BaAu6Si8 in R-3, neutral Au vacancy, 30-atom cell by r2SCAN -> density of states within about 0.4 eV of the Fermi level 0.351 states/eV per atom
Al2Au4CuMg in R-3m by vdW-DF3-opt1 (remark: doubtful: it includes the strain energy of another functional's geometry) -> formation energy -0.38 eV/atom
Pd2InAl in P4/mmm, (110) surface, 13.0 Å film by PBEsol (remark: doubtful) -> density of states within about 0.2 eV of the Fermi level 0.360 states/eV per atom
AsTi2 in Pnma, Sn-on-As substitution, 1-in-8 replacement by r²SCAN+SOC -> substitution energy 2.35 eV
Bi2Rb2Sc2Se in I4/mmm, neutral antisite Sc on the Bi sublattice, 35-atom simulation cell by r²SCAN+rVV10 (remark: doubtful: the average over energy may be far from the value at the Fermi level itself, and can even change the other way) -> density of states within about 0.4 eV of the Fermi level 0.318 states/eV per atom
BiMnPd5 in P4/mmm by PBEsol+DMFT -> largest lasting moment of a d shell in the paramagnet 4.133 μB, largest instantaneous moment of a d shell 4.207 μB
Al6CuNi2Rh3 in C2/m, (0 0 1) facet, film 12.4 angstroms in thickness by HSE06 (remark: doubtful: it includes the strain energy of another functional's geometry) -> surface energy 1.70 J/m2
S2Te4Zr3 in R3 by r2SCAN -> density of states within about 0.4 eV of the Fermi level 0.198 states/eV per atom
NpPd2Si2 in I4/mmm, Sb-on-Si substitution, 1-in-10 replacement by PBEsol (remark: not the ground state) -> density of states within about 0.4 eV of the Fermi level 1.657 states/eV per atom, spin polarisation near the Fermi level 63.94 %, net spin moment of the cell 18.64 μB, largest spin moment on one atom 3.485 μB
AgGa2Rh2 in P4/mbm, neutral missing Ag atom, 30-atom simulation cell by HSEsol -> density of states within about 0.4 eV of the Fermi level 0.296 states/eV per atom
CSi3 in P-6m2, (11-20) facet, film 8.5 angstroms in thickness by Tersoff (force field) -> surface energy 1.05 J/m2
AlAs4In5Sb2 in P3m1, neutral antisite In on the As sublattice (site 2 of 4), 36-atom simulation cell by r2SCAN (remark: doubtful: the moment doesn't fit the electron count, so bands are partly filled on this k-mesh) -> calculated gap between filled and empty levels 0.000 eV
Y3NiIn2Ga3 in P-62m, (10-10) surface, 18.4 Å film by HSE06 -> calculated band gap 0.00 eV
reidite (O4SiZr), K-on-Zr substitution, 1-in-4 replacement by r2SCAN -> lattice constant c 11.11 Å, mean distance from the doped site to its 8 nearest neighbours 2.516 Å, change in volume per atom 7.802 %
Hf2PbS4Te4Zr, 2D sheet by PET-OMAD-S (machine-learned potential) -> energy of mixing from HfZrS2Te2 and HfPbS2Te2 as such sheets -4.671 meV/atom
BiCaO6Sb in P312 by SCAN -> formation energy -1.78 eV/atom